DFT results

With DFT-HSE06, we obtain for a pair made of Be-site B and interstitial H (B_{Be}–H_{i}) in wurtzite BeO (most favourable atomic arrangement for each defect charge) (remark: not checked against measurements) a trap level E_t − E_v (0/-2) of 7.63 eV, a pressure derivative of the (0/-2) level position above the valence-band maximum of 37 meV/GPa and a pressure coefficient of the depth of the (0/-2) charge transition level below the conduction band edge of 13 meV/GPa. With B2GP-PLYP-D3(BJ)//ωB97X-D3(BJ), we obtain for the gas-phase dissociative electron attachment e⁻ + MgCl(NEtMe) → Mg(NEtMe)⁻ + Cl (remark: not checked against measurements) a thermochemical threshold E_th(0 K) of 3.78 eV.